{"compound": "K2Li2ThS4(0 1 0)", "space_group": "C2/m, no. 12", "system": "6.2 Å thick layer", "method": "GAM", "remark": "doubtful: it includes the strain energy of another functional's geometry", "surface energy [J/m²]": 0.6}
{"compound": "Sc4RhPd2Au(10-10)", "space_group": "R-3m, no. 166", "system": "6.7 Å thick layer", "method": "PBEsol", "surface energy [J/m²]": 1.5}
{"compound": "Na2Li2CaBi2(11-20)", "space_group": "R-3m, no. 166", "system": "4.9 Å thick layer", "method": "r2SCAN", "surface energy [J/m²]": 0.5}
{"compound": "CdZn3Se2Te2(0 1 0)", "space_group": "Cm, no. 8", "system": "8.4 Å thick layer", "method": "HISS", "remark": "doubtful: it includes the strain energy of another functional's geometry", "surface energy [J/m²]": 0.3}
{"compound": "NbW2Mo4(1 1 0)", "space_group": "Fmmm, no. 69", "system": "3.9 Å thick layer", "method": "r²SCAN+SOC", "remark": "doubtful: it includes the strain energy of another functional's geometry", "surface energy [J/m²]": 3.2}
{"compound": "Pd4Cu5(0 1 0)", "space_group": "Immm, no. 71", "system": "8.0 Å thick layer", "method": "r2SCAN", "surface energy [J/m²]": 1.9}
{"compound": "Hf4AuS8(0 0 1)", "space_group": "F-43m, no. 216", "system": "10.4 Å thick layer", "method": "PBEsol", "surface energy [J/m²]": 0.4}
{"compound": "CoPtNi2(1 0 0)", "space_group": "I-4m2, no. 119", "system": "7.2 Å thick layer", "method": "MACE-MPA-0 (machine-learned potential)", "surface energy [J/m²]": 2.2}
{"compound": "Mn3P(0 0 1)", "space_group": "Cmcm, no. 63", "system": "6.9 Å thick layer", "method": "r2SCAN", "remark": "not the ground state", "surface energy [J/m²]": 1.2}
{"compound": "SrNi2F6(11-20)", "space_group": "P-31m, no. 162", "system": "5.2 Å thick layer", "method": "SevenNet-0 (machine-learned potential)", "surface energy [J/m²]": 0.5}
{"compound": "Y3MnAl3Si2(10-10)", "space_group": "P-62m, no. 189", "system": "5.9 Å thick layer", "method": "PBEsol+SOC", "remark": "not the ground state", "surface energy [J/m²]": 1.6}
{"compound": "TiTaMo2(1 1 0)", "space_group": "P4mm, no. 99", "system": "8.9 Å thick layer", "method": "r²SCAN+SOC", "remark": "doubtful: it includes the strain energy of another functional's geometry", "surface energy [J/m²]": 2.6}
{"compound": "BaCuZn2(11-20)", "space_group": "R-3m, no. 166", "system": "6.4 Å thick layer", "method": "HSE06", "remark": "doubtful: it includes the strain energy of another functional's geometry", "surface energy [J/m²]": 0.7}
{"compound": "Co3Si(1 0 0)", "space_group": "Pmmn, no. 59", "system": "4.0 Å thick layer", "method": "PBEsol+SOC", "remark": "doubtful: it includes the strain energy of another functional's geometry", "surface energy [J/m²]": 2.3}
{"compound": "Ba2CdZnO2S2", "space_group": "P3m1", "system": "(11-20) surface, 6.1 Å film", "method": "r²SCAN+rVV10", "surface energy [J/m²]": 0.7}
{"compound": "SrYAgSTe2", "space_group": "Cmcm", "system": "(010) surface, 7.1 Å film", "method": "HISS", "remark": "doubtful: it includes the strain energy of another functional's geometry", "surface energy [J/m²]": 0.5}